{"formula": "a-InGaZnO4 model prepared by cooling at 270 K/ps", "case": "O atom (neighbours Ga at 1.78 Å (which has 3 O), Ga at 1.90 Å (4 O), In at 2.26 Å (5 O); 2.83 Å from the defect) at an O vacancy (charge +2; the missing O was bonded to 1 In, 1 Ga and 2 Zn; nearest metals In at 2.2 Å, Ga at 2.4 Å, Zn at 2.4 Å, Zn at 2.5 Å and In at 3.6 Å)", "xc": "r2SCAN with a full core hole", "remark": "such values missed their lab check; a learned potential made the glass", "E_onset(with defect) − E_onset(without defect) for the same atom's O K-edge absorption [eV]": -1.18, "O K-edge XANES centroid shift (same atom, with defect minus without) [eV]": -0.16}